With r2SCAN+rVV10, we obtain for BaSr3Pt in Cmc2_1, orthorhombic an interlayer distance in the bulk crystal of 7.60 angstrom and a shortest interlayer contact distance d_min of 4.41 angstrom.
Calculations on lutetium orthothiophosphate in P2_1/c, monoclinic with r2SCAN+rVV10 yield an interlayer distance in the bulk crystal of 6.86 angstrom and a shortest interlayer contact distance d_min of 3.61 angstrom.
Calculations on AgMo6Te6 in C2/m with r2SCAN+rVV10 yield an interlayer distance in the bulk crystal of 7.81 angstrom and a shortest interlayer contact distance d_min of 3.58 angstrom.
With r2SCAN+rVV10, we obtain for SrSbTe2F in P4/nmm, tetragonal an interlayer distance in the bulk crystal of 15.39 angstrom and a shortest interlayer contact distance d_min of 3.66 angstrom.
With r2SCAN+rVV10, we obtain for Ra(PF6)2 in P1, triclinic an interlayer distance in the bulk crystal of 8.81 angstrom and a shortest interlayer contact distance d_min of 2.79 angstrom.
With r2SCAN+rVV10, we obtain for AuGe2Se2 in C2/m, monoclinic an interlayer distance in the bulk crystal of 10.40 angstrom and a shortest interlayer contact distance d_min of 3.65 angstrom.
Calculations on TlIrOCl4 in C2/m with r2SCAN+rVV10 yield an interlayer distance in the bulk crystal of 5.60 angstrom and a shortest interlayer contact distance d_min of 3.40 angstrom.
Calculations on V2O3(SeO3)2 in P2_1/c, monoclinic with r2SCAN+rVV10 yield an interlayer distance in the bulk crystal of 5.41 angstrom and a shortest interlayer contact distance d_min of 2.78 angstrom.
Calculations on NpSe2Cl2 in C2/m with r2SCAN+rVV10 yield an interlayer distance in the bulk crystal of 6.21 angstrom and a shortest interlayer contact distance d_min of 3.34 angstrom.
With r2SCAN+rVV10, we obtain for BaV2F12 in C2 an interlayer distance in the bulk crystal of 9.40 angstrom and a shortest interlayer contact distance d_min of 2.81 angstrom.
With r2SCAN+rVV10, we obtain for Pd(O2)F2 in P-1, triclinic an interlayer distance in the bulk crystal of 4.32 angstrom and a shortest interlayer contact distance d_min of 2.78 angstrom.
Calculations on CdNpBr6 in C2/m, monoclinic with r2SCAN+rVV10 yield an interlayer distance in the bulk crystal of 5.86 angstrom and a shortest interlayer contact distance d_min of 3.91 angstrom.
With r2SCAN+rVV10, we obtain for Sb3Se4 in C2/m, monoclinic an interlayer distance in the bulk crystal of 12.74 angstrom and a shortest interlayer contact distance d_min of 3.55 angstrom.
Calculations on Ta2Te2Se in C2/m, monoclinic with r2SCAN+rVV10 yield an interlayer distance in the bulk crystal of 7.13 angstrom and a shortest interlayer contact distance d_min of 3.72 angstrom.
Calculations on Hg2CdF8 in P-1, triclinic with r2SCAN+rVV10 yield an interlayer distance in the bulk crystal of 4.80 angstrom and a shortest interlayer contact distance d_min of 2.63 angstrom.
With r2SCAN+rVV10, we obtain for KI4 in P1, triclinic an interlayer distance in the bulk crystal of 8.14 angstrom and a shortest interlayer contact distance d_min of 4.22 angstrom.
With r2SCAN+rVV10, we obtain for HfTiS6 in Pm, monoclinic an interlayer distance in the bulk crystal of 8.83 angstrom and a shortest interlayer contact distance d_min of 3.62 angstrom.
Calculations on Nb3SeBr7 in P3m1, trigonal with r2SCAN+rVV10 yield an interlayer distance in the bulk crystal of 6.43 angstrom and a shortest interlayer contact distance d_min of 3.55 angstrom.
Calculations on Nb3SIBr6 in P3m1, trigonal with r2SCAN+rVV10 yield an interlayer distance in the bulk crystal of 6.35 angstrom and a shortest interlayer contact distance d_min of 3.60 angstrom.
Calculations on Y(SH)2Cl in P2_1/m, monoclinic with r2SCAN+rVV10 yield an interlayer distance in the bulk crystal of 7.16 angstrom and a shortest interlayer contact distance d_min of 2.69 angstrom.
Calculations on PdRhSe4 in P2/m, monoclinic with r2SCAN+rVV10 yield an interlayer distance in the bulk crystal of 4.96 angstrom and a shortest interlayer contact distance d_min of 2.99 angstrom.
With r2SCAN+rVV10, we obtain for C6H6CuN8O4 in P2_1/c, monoclinic an interlayer distance in the bulk crystal of 3.58 angstrom and a shortest interlayer contact distance d_min of 1.91 angstrom.
With r2SCAN+rVV10, we obtain for RbUI4 in C2/m, monoclinic an interlayer distance in the bulk crystal of 6.65 angstrom and a shortest interlayer contact distance d_min of 4.10 angstrom.
Calculations on LiGa(NH2)4 in P2_1/c, monoclinic with r2SCAN+rVV10 yield an interlayer distance in the bulk crystal of 6.01 angstrom and a shortest interlayer contact distance d_min of 2.16 angstrom.
Calculations on In2Cr3F8 in P-1, triclinic with r2SCAN+U+rVV10 yield an interlayer distance in the bulk crystal of 7.03 angstrom and a shortest interlayer contact distance d_min of 3.40 angstrom.
Calculations on GaOF in Pmmn, orthorhombic with r2SCAN+rVV10 yield an interlayer distance in the bulk crystal of 5.65 angstrom and a shortest interlayer contact distance d_min of 2.80 angstrom.
Calculations on C5H8LiNO4 in P1 with r2SCAN+rVV10 yield an interlayer distance in the bulk crystal of 7.47 angstrom and a shortest interlayer contact distance d_min of 1.82 angstrom.
Calculations on C16H16CoN2O4 in P-1, triclinic with r2SCAN+rVV10 yield an interlayer distance in the bulk crystal of 8.03 angstrom and a shortest interlayer contact distance d_min of 2.11 angstrom.
With r2SCAN+rVV10, we obtain for AgBr2Cl5 in P1, triclinic an interlayer distance in the bulk crystal of 5.45 angstrom and a shortest interlayer contact distance d_min of 3.08 angstrom.
With r2SCAN+rVV10, we obtain for GaSi2HS in R3m, rhombohedral an interlayer distance in the bulk crystal of 7.96 angstrom and a shortest interlayer contact distance d_min of 3.15 angstrom.
Calculations on Mg3Si4O10(OH)2 in P-1, triclinic with r2SCAN+rVV10 yield an interlayer distance in the bulk crystal of 9.19 angstrom and a shortest interlayer contact distance d_min of 2.97 angstrom.
Calculations on MgPSe2S in C2/m, monoclinic with r2SCAN+rVV10 yield an interlayer distance in the bulk crystal of 6.71 angstrom and a shortest interlayer contact distance d_min of 3.82 angstrom.